DFT results

When ordered Sn$_{0.5}$Ge$_{0.5}$Se (#26) (temperature: 600, bands: hse06, doping: 19) is calculated with Boltzmann transport with scattering in proportion to the density of states (r2SCAN's bands fitted to HSE06's, with spin-orbit coupling), the Seebeck coefficient with 10¹⁹ electrons per cm³ at 600 K, with scattering in proportion to the density of states is -296 μV/K and the Seebeck coefficient with 10¹⁹ holes per cm³ at 600 K, with scattering in proportion to the density of states is 314 μV/K. When AgMgGaTe$_3$ (#8) (temperature: 600, bands: hse06, doping: 19) is calculated with Boltzmann transport with scattering in proportion to the density of states (r2SCAN's bands fitted to HSE06's, with spin-orbit coupling), the Seebeck coefficient with 10¹⁹ electrons per cm³ at 600 K, with scattering in proportion to the density of states is -164 μV/K and the Seebeck coefficient with 10¹⁹ holes per cm³ at 600 K, with scattering in proportion to the density of states is 307 μV/K. When InSbSe (#62) (temperature: 600, bands: hse06, doping: 19) is calculated with Boltzmann transport with scattering in proportion to the density of states (r2SCAN's bands fitted to HSE06's, with spin-orbit coupling), the Seebeck coefficient with 10¹⁹ electrons per cm³ at 600 K, with scattering in proportion to the density of states is -305 μV/K and the Seebeck coefficient with 10¹⁹ holes per cm³ at 600 K, with scattering in proportion to the density of states is 321 μV/K.